First-principles data

Task: estimate the hybrid DFT (HSE06) result for a nitrogen-for-oxygen substitution complexed with a nitrogen-for-oxygen substitution in ZnO (charge +1, spin 1/2, about C1 symmetry, nucleus: Zn with 2 O at 1.98 to 2.00 Å, 1 N at 2.10 Å and 1 Zn at 2.57 Å, 2.81 Å from the atom with the most spin) (remark: this charge is never the stable one; the isotropic part lacks core polarization).
Answer: ⁶⁷Zn HFC tensor eigenvalue of least magnitude 6.10 MHz, principal component of A(⁶⁷Zn) with the second-largest absolute value 6.32 MHz and ⁶⁷Zn HFC tensor eigenvalue of greatest magnitude 20.3 MHz